Crystal; Case; Method; Remark; Result
H-terminated Si(001)-(2×1); "reaction Si3H8(g) + H* → Si2H5* + SiH4(g) (exchange with a surface group; the molecule's Si atom gives one of its own H atoms to the leaving group, and takes the surface's) at a surface Ge atom next to Si, cell cross-section 2.36 nm² parallel to the surface"; HSE06-D3(BJ)//r2SCAN+rVV10; not checked against measurements; "adsorption energy of the reactant before it reacts (negative values mean binding) -0.66 eV; reaction energy from separated reactants to separated products -0.66 eV; energy of the adsorbed products relative to the separated reactants, before desorption -0.95 eV; energy required to desorb the gaseous product 0.29 eV"
Si(100)(2×1) with two F atoms per dimer (one on each Si); "etch step (*O)(*Si)(*SiF)SiF + HF(g) → (*O)(*Si)SiF2 + *SiHF (HF breaking the Si-Si dimer bond; O inserted in one of its back bonds), computational cell spanning 1.18 nm² in the surface plane"; HSE06-D3(BJ)//r2SCAN+rVV10; not checked against measurements; "ΔE_ads prior to reaction (< 0 when bound) -0.27 eV; energy of reaction (infinitely separated reactants to product) -1.77 eV"
α-cristobalite SiO2(101) with 4.9 single silanols per nm²; "reaction O-HfI3* + H → O-HfI2* + HI (ligand's removal by a hydrogen atom; following O-H* + HfI4 → O-HfI3* + HI; the grafted Hf is bonded to one O and one OH of the surface), 1.63 nm² cell"; rev-vdW-DF2//r2SCAN+rVV10; not checked against measurements; "adsorption energy of the reactant before it reacts (negative values mean binding) -0.03 eV; reaction energy from separated reactants to separated products 0.37 eV; energy of the adsorbed products relative to the separated reactants, before desorption -0.38 eV; energy required to desorb the gaseous product 0.76 eV"
β-Si3N4(0001) with 6.0 NH2 and 6.0 NH per nm²; reaction N-H* + GaMe3 → N-GaMe2* + CH4 (first ligand exchange), 1.50 nm² cell; r2SCAN+rVV10; not checked against measurements; "adsorption energy of the reactant before it reacts (negative values mean binding) -1.08 eV; reaction energy from separated reactants to separated products -0.95 eV; energy of the adsorbed products relative to the separated reactants, before desorption -1.11 eV; energy required to desorb the gaseous product 0.17 eV"